## Hf₂Mo₂C₃ (space group R3m, #160), Hf_Mo⁰ (3-fold site), 28-atom cell
DFT (PBE) results
mean outward displacement of first-shell atoms from the defect site: 0.062 Å
displacement d_max of the most displaced host atom: 0.094 Å

## Sn₅Ge₇ (space group C2, #5), Vac_Ge⁰ (site 1 of 4), 24-atom cell
r2SCAN meta-GGA results
mean outward displacement of first-shell atoms from the defect site: -0.088 Å
displacement d_max of the most displaced host atom: 0.922 Å

## CrMnO4 (space group Cmmm), neutral Cr vacancy, 24-atom cell
DFT (PBEsol) results
mean outward displacement of first-shell atoms from the defect site: 0.123 Å
displacement d_max of the most displaced host atom: 0.179 Å

## Al₈BC₅ (space group R3̄m, #166), Vac_C⁰ (site 3 of 3), 42-atom cell
DFT (PBEsol) results
mean outward displacement of first-shell atoms from the defect site: 0.128 Å
displacement d_max of the most displaced host atom: 0.129 Å

## SnSi₄Ge₅ (space group Cm, #8), Vac_Si⁰ (site 3 of 4), 30-atom cell
DFT (PBEsol) results
mean outward displacement of first-shell atoms from the defect site: -0.302 Å
displacement d_max of the most displaced host atom: 0.552 Å

## Sb2Se2Te (space group R3m), neutral Sb vacancy (next to 3 Se and 3 Te), 35-atom cell
rev-vdW-DF2 results
mean outward displacement of first-shell atoms from the defect site: -0.027 Å
displacement d_max of the most displaced host atom: 0.123 Å

## Cd₅S₂SeTe₂ (space group Cm, #8), Vac_S⁰ (site 1 of 2), 30-atom cell
DFT (PBEsol) results
mean outward displacement of first-shell atoms from the defect site: -0.168 Å
displacement d_max of the most displaced host atom: 0.773 Å

## AgTaS₃ (space group Cmcm, #63), Vac_Ta⁰, 30-atom cell
DFT (PBEsol) results
mean outward displacement of first-shell atoms from the defect site: 0.106 Å
displacement d_max of the most displaced host atom: 0.482 Å

## In₃GaSe₃S (space group P3m1, #156), Ga_Se⁰ (site 1 of 3), 32-atom cell
PBE+D3(BJ) results
mean outward displacement of first-shell atoms from the defect site: -0.154 Å
displacement d_max of the most displaced host atom: 0.154 Å

## Li₂BrI (space group P3m1, #156), Vac_Br⁰, 36-atom cell
DFT (PBEsol) results
mean outward displacement of first-shell atoms from the defect site: -0.088 Å
displacement d_max of the most displaced host atom: 0.261 Å

## Lu2AlGaB8 (space group Amm2), neutral Lu vacancy, 24-atom cell
r2SCAN meta-GGA results
mean outward displacement of first-shell atoms from the defect site: -0.017 Å
displacement d_max of the most displaced host atom: 0.223 Å

## La₂Ti₂SiO₉ (space group C2/m, #12), Vac_La⁰ (7-fold site), 28-atom cell
DFT (PBEsol) results
mean outward displacement of first-shell atoms from the defect site: 0.163 Å
displacement d_max of the most displaced host atom: 0.599 Å

## Mg₄TeSe₃ (space group P4̄3m, #215), Vac_Mg⁰, 32-atom cell
r2SCAN meta-GGA results
mean outward displacement of first-shell atoms from the defect site: -0.076 Å
displacement d_max of the most displaced host atom: 0.431 Å

## IrRhPt₆ (space group P6̄m2, #187), Vac_Pt⁰ (site 1 of 2), 24-atom cell
r2SCAN meta-GGA results
remark: doubtful: the cells may differ in a second way, such as a distortion that only some of them made, so their differences needn't come from the stated change
mean outward displacement of first-shell atoms from the defect site: -0.050 Å
displacement d_max of the most displaced host atom: 0.412 Å

## Al₂PAs (space group R3m, #160), Vac_Al⁰ (next to 1 As and 3 P), 28-atom cell
DFT (PBEsol) results
mean outward displacement of first-shell atoms from the defect site: -0.117 Å
displacement d_max of the most displaced host atom: 0.296 Å

## Zn3SeTe2 (space group Cmc21), neutral Zn vacancy (site 1 of 3), 24-atom cell
DFT (PBE) results
mean outward displacement of first-shell atoms from the defect site: -0.177 Å
displacement d_max of the most displaced host atom: 0.201 Å

## ScAgO₂ (space group P6₃/mmc, #194), Vac_Sc⁰, 32-atom cell
DFT (PBE) results
mean outward displacement of first-shell atoms from the defect site: 0.201 Å
displacement d_max of the most displaced host atom: 0.202 Å

## argutite (GeO₂), Vac_Ge⁰, 24-atom cell
DFT (PBEsol) results
mean outward displacement of first-shell atoms from the defect site: 0.075 Å
displacement d_max of the most displaced host atom: 0.097 Å

## Al₂Ga₂PAs₃ (space group Pm, #6), Al_As⁰ (site 1 of 3), 32-atom cell
DFT (PBEsol) results
mean outward displacement of first-shell atoms from the defect site: 0.046 Å
displacement d_max of the most displaced host atom: 0.122 Å

## NbTi3O8 (space group Cmmm), neutral Ti vacancy (site 1 of 2), 24-atom cell
r2SCAN meta-GGA results
mean outward displacement of first-shell atoms from the defect site: 0.173 Å
displacement d_max of the most displaced host atom: 0.255 Å

## Sc₃InGaN₅ (space group Cm, #8), Vac_N⁰ (next to 1 Ga and 5 Sc), 30-atom cell
DFT (PBEsol) results
mean outward displacement of first-shell atoms from the defect site: 0.061 Å
displacement d_max of the most displaced host atom: 0.135 Å

## Ta5Ge3 (space group Fmmm), neutral Ta vacancy (11-fold site), 32-atom cell
r2SCAN meta-GGA results
mean outward displacement of first-shell atoms from the defect site: -0.051 Å
displacement d_max of the most displaced host atom: 0.299 Å

## hexagonal CsNiF3 (space group P63/mmc), neutral Ni vacancy, 30-atom cell
DFT (PBEsol) results
mean outward displacement of first-shell atoms from the defect site: 0.344 Å
displacement d_max of the most displaced host atom: 0.427 Å

## Hf₃Si₃N₈ (space group R3, #146), Vac_Hf⁰, 28-atom cell
DFT (PBEsol) results
mean outward displacement of first-shell atoms from the defect site: 0.054 Å
displacement d_max of the most displaced host atom: 0.384 Å